Calculated properties

colquiriite LiCaAlF6 / DFT (PBE) / calculated band gap 7.66 eV; vs expt.: optical gap = 10.7 eV (optical absorption edge)
RbAuSe (Cmcm), +3% biaxial strain in the (001) plane / GW (G0W0@PBE) / calculated band gap 2.86 eV
WO2Cl (P4/mmm), +1.6% biaxial strain in the (001) plane, other dimensions held / r2SCAN meta-GGA / calculated band gap 0.00 eV
La2Pd4Ga3Al3 (P6/mmm, #191), under biaxial strain of +2% in the (10-10) plane, other dimensions fixed / DFT (PBE) / calculated band gap 0.00 eV
TiNbN2 (R-3m, #166) / DFT (PBEsol) / calculated band gap 0.00 eV
BAl3N2P2 (Pm, #6) / GW (G0W0@PBE) / calculated band gap 1.49 eV
Pd5IrGeSi2 (Amm2, #38), (010) plane strained biaxially by +1.5% / DFT (PBE) / calculated band gap 0.00 eV
HfSi5N8 (I-4) / DFT (PBE) / calculated band gap 3.40 eV
Ge9Si (R3m, #160), uniaxial strain ε = +2% along [11-20] / HSEsol / calculated band gap 0.71 eV
Ba3SrO4 (Pm-3m, #221), uniaxial strain ε = +3% along [001] / HSE06@PBE / calculated band gap 3.56 eV
MgZnSn2O6 (R3, #146), under 6 GPa / HSE06@PBE / calculated band gap 3.97 eV
tetragonal rutile SnO2, (110) plane strained biaxially by +1.5% / WC / calculated band gap 0.64 eV; vs expt.: unstrained SnO2 (P42/mnm): band gap = 3.6 eV (bulk)